Calculated properties

compound  symmetry  theory  result  experiment
MnNb2S4  Pc  r²SCAN+rVV10  formation enthalpy -1.31 eV per atom  -
MgZrCo4  F-43m  DFT-PBE  formation enthalpy -0.23 eV per atom  -
CsCdSbTe2S  Cmc21, orthorhombic  DFT-r2SCAN  mean atomic volume 35.6 Å³/atom  -
BaMnS2  Cmcm, orthorhombic  r²SCAN+rVV10  mean atomic volume 24.9 Å³/atom  -
Sr3TiTcO7  I4mm  r²SCAN+U  maximum local magnetic moment 1.44 Bohr magnetons; net magnetization 0.00 T  -
LuVO3  R-3  DFT-r2SCAN  formation enthalpy -3.16 eV per atom  -
LaSBr  P21/c  r²SCAN+rVV10  mass density 4.72 g/cm³; energy above the convex hull of competing phases -3 meV/atom; atomization energy per atom 5.37 eV per atom  LaSBr (CeSI type, orthorhombic, Pbca): density = 4.72 g/cm³ (X-ray density)
Cs3RbBiH  Cmc21, orthorhombic  r²SCAN+rVV10  mass density 4.32 g/cm³; energy above the convex hull of competing phases 24 meV/atom; atomization energy per atom 1.77 eV per atom  -